Simulation summary

| crystal | symmetry | system | theory | result | measured |
|---|---|---|---|---|---|
| orthorhombic ordered Hf0.25Ti0.75O2 | C222, No. 21 | N on the O site (site 1 of 3), 1 in 24 | PBEsol | lattice constant a 5.409 Å; lattice constant b 9.835 Å; lattice constant c 5.420 Å; mean distance from the doped site to its 3 nearest neighbours 2.053 Å; change in volume per atom 0.300 % | - |
| monoclinic ordered Mg0.2Zn0.8O | Cm, No. 8 | - | PBEsol | lattice constant a 10.69 Å; lattice constant b 3.234 Å; lattice constant c 7.889 Å | - |
| rhombohedral ordered Mg0.25Cd0.75Te | R3m, No. 160 | As on the Te site (site 1 of 4), 25% As | PBEsol | lattice constant a 4.472 Å; lattice constant c 44.41 Å; mean distance from the doped site to its 4 nearest neighbours 2.641 Å; change in volume per atom -5.631 % | - |
| hexagonal ordered W0.5Mo0.5B2 | P-6m2, No. 187 | vanadium on the W site, 25% V | PBE | lattice constant a 3.007 Å; lattice constant c 13.93 Å; mean distance from the doped site to its 10 nearest neighbours 2.264 Å; change in volume per atom -1.193 % | - |
| Hf3S5Te | - | isolated sheet | PBE | lattice constant a 6.401 Å; height between the outermost atoms 3.327 Å | - |
| orthorhombic Ni7Co2Fe2Mn | Pmmm, No. 47 | Cu on the Ni site (site 2 of 5), 7.14% Cu | PBE | lattice constant a 3.544 Å; lattice constant b 3.611 Å; lattice constant c 10.55 Å; mean distance from the doped site to its 12 nearest neighbours 2.542 Å; change in volume per atom 0.630 % | - |
| rhombohedral AlInCuO4 | R3m, No. 160 | - | PBEsol | lattice constant a 3.304 Å; lattice constant c 24.72 Å | - |
| Mo5B2Si (T2) | - | Cr on the Mo site (4-fold site), 5% Cr | PBEsol | lattice constant a 5.968 Å; lattice constant c 11.01 Å; mean distance from the doped site to its 4 nearest neighbours 2.326 Å; change in volume per atom -1.075 % | - |
| cubic TiHfSrBaO6 | F-43m, No. 216 | - | PBE | lattice constant a 8.153 Å | - |
| trigonal SnO2 | P3221, No. 154 | - | r2SCAN | lattice constant a 5.256 Å; lattice constant c 6.245 Å | - |
| GeBi2Se2Te2 | R3m | S substituting for Se (next to 6 Bi), 1 in 8 | rev-vdW-DF2 | lattice constant a 4.225 Å; lattice constant c 40.29 Å; mean distance from the doped site to its 6 nearest neighbours 3.040 Å; change in volume per atom -0.639 % | - |
| hexagonal ordered W0.25Mo0.75S2 | P-6m2, No. 187 | Re on the Mo site (site 1 of 2), 11.1% Re | PBE+D3(BJ) | lattice constant a 3.147 Å; lattice constant c 24.11 Å; mean distance from the doped site to its 6 nearest neighbours 2.387 Å; change in volume per atom -0.402 % | - |
| orthorhombic Al3Pt2Nb | Pmc21, No. 26 | - | PBE | lattice constant a 4.156 Å; lattice constant b 8.293 Å; lattice constant c 5.455 Å; density 9.962 g/cm³; mean distance to the nearest neighbour 2.578 Å; shortest distance between two atoms 2.495 Å | - |
| wurtzite HgSe | - | - | PBEsol | lattice constant a 4.346 Å; lattice constant c 7.105 Å; density 7.990 g/cm³; mean distance to the nearest neighbour 2.660 Å; shortest distance between two atoms 2.660 Å | HgSe (sphalerite, F-43m): density 8.25 g/cm³ |
| rhombohedral Al2CoRu | R-3m, No. 166 | Zn on the Co site, 1 in 8 | r2SCAN | lattice constant a 4.132 Å; lattice constant c 20.27 Å; mean distance from the doped site to its 14 nearest neighbours 2.728 Å; change in volume per atom 1.211 % | - |
| hexagonal MoTaS2Se2 | P-6m2, No. 187 | Nb on the Ta site, 1 in 4 | PBE+D3(BJ) | lattice constant a 3.290 Å; lattice constant c 12.28 Å; mean distance from the doped site to its 6 nearest neighbours 2.467 Å; change in volume per atom -0.129 % | - |